## Ag4SiSe4 (Cm, no. 8), (010) face, slab thickness = 13.2 Å
HISS results
electron affinity (EA): 5.51 eV

## SbTe (P-3m1, no. 164), platinum-for-antimony substitution (site 3 of 3), 1 of 18 replaced
r²SCAN-L results
remark: doubtful: it includes the strain energy of another functional's geometry
energy of substitution: 0.59 eV

## orthorhombic BaSi2 (Pnma), Cl substituting for Si (site 1 of 3), 3.12% Cl
LDA results
remark: doubtful
calculated largest Eg near the Fermi energy: 0.363 eV
experiment: undoped BaSi2 (orthorhombic, BaSi2 type, Pnma): band gap = 1.3 eV (300 K, indirect; one of two listed values)

## Mg2Zn2Se3Te (Cm, no. 8), neutral vacancy on the zinc sublattice (next to 4 Se), 32-atom cell, μi = μi(pure element)
PBEsol results
formation energy E_f: 3.35 eV

## Ga7P4As2Sb (Cm, no. 8)
HSE06 results
calculated largest Eg near the Fermi energy: 0.610 eV
calculated HOMO-LUMO energy gap ΔEHL: 0.610 eV

## Ti3MoC3 (Cmcm, no. 63), (001) face, slab thickness = 10.7 Å
LDA results
N(E) within ~0.2 eV of EF: 0.349 states/eV per atom

## Li4CaSb2 (R-3m, no. 166), (10-11) face, slab thickness = 7.9 Å
HSE06 results
electron affinity (EA): 1.56 eV

## BaScAgSe3 (P2_1/m, no. 11)
PBEsol results
V/N: 24.9 Å³/atom

## WRu2Pt (Cmcm)
PBEsol results
N(E) within ~0.4 eV of EF: 0.544 states/eV per atom
polycrystalline shear modulus in the Voigt-Reuss-Hill approximation: 195.3 GPa
modulus of elasticity (Hill average): 491.4 GPa
highest Gamma-point phonon wavenumber of the calculated cell: 247.0 cm^-1
Poisson's ratio (Hill): 0.258
speed of sound (longitudinal, polycrystalline): 5.929 km s⁻¹

## IrRhCoCu (P3m1, no. 156), (11-20) face, slab thickness = 6.6 Å
PBEsol results
N(E) within ~0.2 eV of EF: 1.247 states/eV per atom
spin polarisation near the Fermi level: -18.89 %
highest spin moment of any atom: 1.902 μ_B

## K2Pd3Te4 (Fmmm, no. 69)
r2SCAN results
a: 6.605 Å
lattice constant b: 11.98 Å
lattice parameter c: 13.92 Å

## PdNiCuIn2 (P3m1, no. 156), neutral copper-on-palladium antisite defect (next to 3 Cu, 5 In and 3 Ni), 30-atom cell, μi = μi(pure element)
PET-OMat-S (machine-learned potential) results
formation energy E_f: 0.73 eV

## Rh2Ga2Ge (P-3m1), (10-10) surface, 3.6 Å film
N12 results
N(E) within ~0.2 eV of EF: 0.672 states/eV per atom

## InGaF6 (P-31c, no. 163), neutral vacancy on the fluorine sublattice, supercell size: 48 atoms
r2SCAN results
mean outward NN displacement Δr around the defect: 0.031 Å
maximum change in position of a host atom: 0.194 Å

## InCdGaF6 (P312, no. 149), neutral interstitial fluorine, supercell size: 27 atoms
HSE06 results
remark: doubtful
calculated largest Eg near the Fermi energy: 2.313 eV

## Ru2Al11Pb (Imm2), close pair
r²SCAN+SOC results
remark: doubtful: it includes the strain energy of another functional's geometry
defect pairing energy (negative when pairing is favourable): 0.214 eV